First-principles data

formula	space group	case	method	remark	result
(010)-oriented freestanding β-Ga2O3 (C2/m) film 10 cation layers thick	-	orientation given for a 12.2 × 3.0 × 5.8 Å bulk cell, each surface carrying 10 adsorbed H2O per 69 Å²	r2SCAN+rVV10	not checked against measurements	change from the bulk in the spacing between cation layers 1 and 2 (counted from the surface, mean of both faces) 2.4 %; change from the bulk in the spacing between cation layers 2 and 3 (counted from the surface, mean of both faces) -1.1 %; change from the bulk in the spacing between cation layers 3 and 4 (counted from the surface, mean of both faces) 0.7 %; change from the bulk in the spacing between cation layers 4 and 5 (counted from the surface, mean of both faces) -0.8 %; change from the bulk in the spacing between cation layers 5 and 6 (counted from the surface, mean of both faces) 0.5 %
a-InGaZnO (In:Ga:Zn = 5:1:3)	-	O atom (bonded to 2 In and 1 Ga; 2.68 Å from the defect) at an O vacancy holding one H (charge +1; as H on metal; the missing O was bonded to 3 In and 1 Ga; nearest metals Ga at 1.8 Å, In at 2.2 Å, In at 2.3 Å, In at 2.3 Å and In at 3.4 Å)	HSE06 on r2SCAN geometries	such values missed their lab check; a learned potential made the glass	quadrupole coupling C_Q of ¹⁷O -4.07 MHz
single Ru_ad on bare, dimerized Ge(100) (buckled, p(2×2))	-	including reactive configurations with the surface	rev-vdW-DF2	the same calculation in r2SCAN+rVV10 missed its lab check; an atom lies within the surface; it reacts with the surface, and a lower structure may well be missing	binding energy against the free atom (positive if bound) 4.86 eV
tetragonal HfSiO4	I41/amd	Sb replacing Si	DFT-r2SCAN	-	unpaired electrons (charge +1) 0.0; unpaired electrons (charge 0) 1; unpaired electrons (charge -1) 0.0; local moment on the Sb atom (charge 0, in its PAW sphere) 0.25 μB
NiO(tmeda) adsorbed on Ni(111)	-	tmeda: tetramethylethylenediamine	r2SCAN+rVV10//rev-vdW-DF2	the same calculation in rev-vdW-DF2 missed its lab check	formation energy (against Ni(s), CH4(g), NH3(g), H2O(g) and H2(g)) 4.67 eV
gas-phase reaction BH3 → BH + H2	-	-	CCSD(T)//ωB97M-V	the same calculation in ωB97M-V missed its lab check on main-group barriers	activation enthalpy at 298 K (one step) 343.7 kJ/mol
gas-phase dissociative ionization e⁻ + Zr(NH2)(NMe2)2 → Zr(NMe2)2⁺ + NH2 + 2 e⁻	-	-	r2SCAN-D4//ωB97X-D3(BJ)	not checked against measurements	thermochemical threshold energy at 0 K 9.74 eV
gaseous SnH2(NMe2)	-	name: (dimethylamido)dihydridotin	ωB97M-V//ωB97X-D3(BJ)	spin-contaminated	Sn 5p share of the orbital emptied by vertical ionization 57 %; Sn 5s share of the orbital emptied by vertical ionization 17 %; H 1s share of the orbital emptied by vertical ionization 14 %; N 2p share of the orbital emptied by vertical ionization 8 %; root-mean-square radius of the orbital emptied by vertical ionization 1.8 Å